DFT results

| Crystal | Case | Method | Remark | Shortest bond from adsorbate N to surface Ti [Å] | Largest Δr(Si–N) upon adsorption [Å] | Largest Δr(C–N) upon adsorption [Å] | Largest Δr(Si–C) upon adsorption [Å] |
|---|---|---|---|---|---|---|---|
| SiMe2(NMe2)2 adsorbed on TiN(111), with a full layer of O in the places of the next N | coverage 1.08 per nm², intact | r²SCAN+rVV10 | an idealized termination; a bond of the surface opens | 2.27 | 0.049 | 0.040 | -0.020 |